DFT results

rock-salt TaC in Fm-3m, (110) surface, 7.9 Å film by GGA-PBE → ⟨d$_{NN}$⟩ 2.154 angstrom, separation of the film's two opposite outermost atomic planes 6.346 angstrom, shortest interatomic contact 2.095 angstrom
TiSiGe in P2/c, (001) face, 9.0 Å thick film by GGA-PBEsol → ⟨d$_{NN}$⟩ 2.523 angstrom, separation of the film's two opposite outermost atomic planes 8.142 angstrom, shortest interatomic contact 2.441 angstrom
HfSSe in P3m1, sheet, 2 layers by PBE+D3(BJ) → ⟨d$_{NN}$⟩ 2.586 angstrom, thickness d from the bottommost to the topmost atom 8.992 angstrom, average interlayer distance d 5.955 angstrom
B1 lanthanum monoselenide, (001) face, 9.2 Å thick film by GGA-PBE → ⟨d$_{NN}$⟩ 2.965 angstrom, separation of the film's two opposite outermost atomic planes 6.423 angstrom, shortest interatomic contact 2.864 angstrom
Sc$_2$GaN$_3$ (scandium gallium nitride) in P$\bar{3}$m1, (10$\bar{1}$0) face, 10.9 Å thick film by GGA-PBE → ⟨d$_{NN}$⟩ 2.066 angstrom, separation of the film's two opposite outermost atomic planes 9.838 angstrom, shortest interatomic contact 1.909 angstrom
Au-Bi compound AuBi$_2$ in Fm$\bar{3}$m, (111) face, 16.4 Å thick film by GGA-PBE → ⟨d$_{NN}$⟩ 3.060 angstrom, separation of the film's two opposite outermost atomic planes 14.33 angstrom, shortest interatomic contact 3.045 angstrom
Na$_2$SeO in P4/mmm, (110) face, 8.2 Å thick film by GGA-PBE → ⟨d$_{NN}$⟩ 2.471 angstrom, separation of the film's two opposite outermost atomic planes 6.439 angstrom, shortest interatomic contact 2.404 angstrom
In$_4$Se$_3$S in Cm, free-standing 2D crystal, 1 ML by r2SCAN+D3(BJ) → ⟨d$_{NN}$⟩ 2.600 angstrom, thickness d from the bottommost to the topmost atom 5.378 angstrom, lattice parameter along the a axis 3.978 angstrom, b lattice parameter 6.885 angstrom